formula & space group & case & theory & remark & γ$_{surf}$ [J m⁻²] \\
\hline
CoNi$_3$(11$\bar{2}$0) slab & P$\bar{6}$m2, #187 & t$_{film}$ = 3.7 Å & PBEsol & - & 2.8 \\
ordered Zr$_{2.5}$Ti$_{0.5}$Zn$_2$(1 1 0) slab & P4/mmm, #123 & t$_{film}$ = 9.2 Å & PBEsol & - & 1.8 \\
Mo$_3$MnAl$_2$C$_2$(11$\bar{2}$0) slab & P3m1, #156 & t$_{film}$ = 5.9 Å & HSE06 & doubtful: it includes the strain energy of another functional's geometry & 2.5 \\
NaLuPo$_2$(11$\bar{2}$0) slab & R$\bar{3}$m, #166 & t$_{film}$ = 6.6 Å & HSE06 & - & 0.6 \\
BaMg$_2$Au(0 0 1) slab & Cmcm, #63 & t$_{film}$ = 8.4 Å & BEEF-vdW & doubtful: it includes the strain energy of another functional's geometry & 0.7 \\
Sr2In3Bi2 & C2/m & (100) surface, 11.2 Å film & HSE06 & doubtful: it includes the strain energy of another functional's geometry & 0.4 \\
TaRhAl$_2$(1 1 0) slab & P4/mmm, #123 & t$_{film}$ = 16.5 Å & SOGGA & doubtful: it includes the strain energy of another functional's geometry & 2.4 \\
CdInSbS(11$\bar{2}$0) slab & R3m, #160 & t$_{film}$ = 4.4 Å & HSE06 & doubtful: it includes the strain energy of another functional's geometry & 0.3 \\
Mg$_2$Cd$_2$S$_3$Se(0 1 0) slab & Cm, #8 & t$_{film}$ = 8.2 Å & PBEsol+D3(BJ) & doubtful: it includes the strain energy of another functional's geometry & 0.6 \\
Mo$_2$Co$_3$Si$_4$(0 1 0) slab & Imm2, #44 & t$_{film}$ = 17.3 Å & SOGGA & doubtful: it includes the strain energy of another functional's geometry & 2.7 \\
SrCaAu$_2$Zn$_2$(11$\bar{2}$0) slab & P$\bar{3}$m1, #164 & t$_{film}$ = 9.0 Å & PET-MAD-S 1.6 (machine-learned potential) & - & 0.8 \\
MgZn$_2$WN$_4$(1 0 0) slab & I$\bar{4}$2m, #121 & t$_{film}$ = 11.7 Å & r2SCAN & - & 2.4 \\